At the PBEsol (partly with r2SCAN force constants) + T-matrix and Boltzmann transport level, carbon-site ruthenium (Ru_C) in 4H-SiC (1×10²⁰ cm⁻³ neutral defects on carbon k sites in 4H, relaxation time approximation at 300 K) (remark: the same calculation in r2SCAN missed its lab check; from a small supercell, whose images affect the defect strongly) shows a ν at 50% cumulative κ_L of 4.9 THz and a phonon MFP Λ at κ_cum/κ_L = 50% of 230 nm.